Computed values

r2SCAN-D4//ωB97X-D3(BJ) predicts that the gas-phase dissociative ionization e⁻ + FeCp(NH2) → Fe(NH2)⁺ + Cp + 2 e⁻ (remark: not checked against measurements) has a thermochemical threshold energy at 0 K of 10.75 eV.
r2SCAN-D4//ωB97X-D3(BJ) gives the gas-phase dissociative ionization e⁻ + W(iPr)F5 → W(iPr)F4 + F⁺ + 2 e⁻ (remark: not checked against measurements) a thermochemical threshold energy at 0 K of 22.17 eV.
ωB97M-V//ωB97X-D3(BJ) predicts that the gas-phase dissociative ionization e⁻ + GeH(NMe2)2 → GeH(NMe2)⁺ + NMe2 + 2 e⁻ (remark: not checked against measurements) has a thermochemical threshold energy at 0 K of 9.53 eV.
B2GP-PLYP-D3(BJ)//ωB97X-D3(BJ) predicts that the gas-phase dissociative ionization e⁻ + CoOCl → CoO⁺ + Cl + 2 e⁻ (remark: not checked against measurements) has a thermochemical threshold energy at 0 K of 12.79 eV.